1. Sc3C (Immm): PET-OMAD-S (machine-learned potential) shear modulus (VRH average) 45.66 GPa, Young's modulus (Voigt–Reuss–Hill average) 112.3 GPa, Poisson's ratio (Voigt–Reuss–Hill average) 0.229, polycrystalline longitudinal elastic wave velocity v_l 6.363 km s⁻¹, isotropic aggregate V_S 3.771 km s⁻¹, θ_D from elastic constants 466.1 K
2. BaAl2Se2Te2 (Cccm, #66), neutral Se vacancy, 28-atom cell, from the pure elements: SevenNet-l3i5 (machine-learned potential) (remark: doubtful) formation energy E_f 3.20 eV
3. BaRhAg2In4 (R-3m), (11-20) surface, 4.6 Å film: DFT (r2SCAN) DOS within ~0.2 eV of E_F 0.593 states/eV per atom
4. SrCa4Ag2 (P21/m, #11), neutral Ag vacancy (next to 6 Ca and 3 Sr), 28-atom cell, from the pure elements: MACE-MPA-0 (machine-learned potential) formation energy E_f 1.11 eV
5. In2Ga2SeTe3 (P3m1, #156): rVV10 lattice parameter a 4.211 Å, cell length c 17.12 Å
6. SrO3 (Aea2): LAK m_e* 1.22 m_0
7. GdRhSi (Pnma, #62): DFT (PBEsol) bulk elastic modulus 128 GPa
8. HfV2P(100) slab (Cmcm, #63), 8.3 Å film: BEEF-vdW DOS within ~0.2 eV of E_F 0.848 states/eV per atom
9. CdSnS2 (P4/mmm, #123): DFT (r2SCAN) DOS within ~0.4 eV of E_F 0.137 states/eV per atom
10. Cr5BSi3 (P63/mcm), Nb substituting for Cr (8-fold site), 1 in 20: DFT (PBEsol) (remark: doubtful) total magnetic moment per cell 6.892 μ_B
11. MgSiPAs(010) slab (Cc, #9), 4.1 Å film: HISS theoretical bandgap 2.17 eV
12. CaPtAs(11-20) slab (P-6m2, #187), 4.2 Å film: hybrid DFT (HSE06) (remark: doubtful: it includes the strain energy of another functional's geometry) surface energy per unit area 0.84 J/m²
13. Sr2TaNbO6 (P4/mmm, #123), neutral antisite Nb on the Sr sublattice, 40-atom cell, from the pure elements: DFT (r2SCAN) formation energy E_f 5.12 eV
14. Sr2Mg2SiGe (P4mm, #99): DFT (r2SCAN) lattice parameter a 4.544 Å, cell length c 7.552 Å
15. tetragonal CsO2 (I4/mmm), (001) surface, 10.7 Å film: rev-vdW-DF2 work function φ 4.38 eV
16. Cs5AgO2Te (P4/mmm): rMS-RPBEl m_e* 0.58 m_0
17. MoPd6Zn (P4/mmm, #123), neutral Mo vacancy, 32-atom cell, from the pure elements: GAM (remark: doubtful: it includes the strain energy of another functional's geometry) formation energy E_f 0.71 eV
18. Cs3H2F(100) slab (I4/mmm, #139), 4.3 Å film: DFT (LDA) surface energy per unit area 0.30 J/m²
19. IrCo2(100) slab (C2/m, #12), 8.9 Å film: DFT (r2SCAN) work function φ 4.91 eV
20. β-diniobium carbide, B on the C site (site 1 of 2), 4.17% B: DFT (PBEsol) DOS within ~0.4 eV of E_F 0.505 states/eV per atom
21. In3Ga3AlSb7 (Cm, #8), neutral H interstitial defect, 42-atom cell: HSEsol theoretical HOMO-LUMO energy gap ΔE_HL 0.000 eV
22. Co6Pd2FeNi (Amm2, #38): BEEF-vdW (remark: doubtful: it includes the strain energy of another functional's geometry) enthalpy of formation 0.07 eV atom⁻¹
23. Nb4Au (C2/m), (001) surface, 10.8 Å film: hybrid DFT (HSE06) (remark: doubtful: it includes the strain energy of another functional's geometry) surface energy per unit area 2.31 J/m²
24. NbW2Ge2Si4(110) slab (I4mm, #107), 9.2 Å film: HISS theoretical bandgap 0.00 eV
25. MgYPt2 (Fm-3m, #225), neutral antisite Y on the Pt sublattice, 32-atom cell, from the pure elements: AM05 (remark: doubtful: it includes the strain energy of another functional's geometry) formation energy E_f 2.04 eV
26. Nb2WMo3 (Cmmm, #65), neutral W vacancy, 36-atom cell, from the pure elements: DFT (r2SCAN) formation energy E_f 4.56 eV
27. Cu2ZnGeSTe3 (Cm, #8), Hg on the Zn site, 1 in 4: DFT (r2SCAN) lattice parameter a 8.292 Å, unit cell dimension b 8.358 Å, cell length c 7.102 Å, average bond length at the dopant site (4 nearest neighbors) 2.758 Å, relative change in mean atomic volume 1.516 %
28. Ag3Al5(010) slab (Cm, #8), 7.3 Å film: hybrid DFT (HSE06) DOS within ~0.2 eV of E_F 0.332 states/eV per atom
29. Na2NiPbO4 (P2/m, #10): DFT (r2SCAN) enthalpy of formation -1.39 eV atom⁻¹
30. Cd4HgS4Te (Cm, #8): HISS theoretical smallest direct gap 1.320 eV
31. La9AlSn2 (P4/mmm, #123), neutral La vacancy (site 2 of 4), 24-atom cell, from the pure elements: DFT (r2SCAN) formation energy E_f 1.17 eV
32. TiNb2Ge2 (P4/mbm): r2SCAN+rVV10 DOS within ~0.4 eV of E_F 0.370 states/eV per atom